With HSE06 on r2SCAN geometries, we obtain for an O atom (bonded to 1 In and 2 Ga; to 2 In and 1 Ga without the defect; 1.85 Å from the defect) at an O vacancy holding one H (charge +1; as H on metal; the missing O was bonded to 1 In and 2 Ga; nearest metals Ga at 1.5 Å, Ga at 2.0 Å, In at 2.5 Å, In at 3.2 Å and Ga at 3.6 Å) in amorphous InGaZnO₄ quenched at 3 K/ps (remark: such values missed their lab check; a learned potential made the glass; includes a lasting rearrangement of the glass) a ¹⁷O QCC (C_Q) of 6.08 MHz.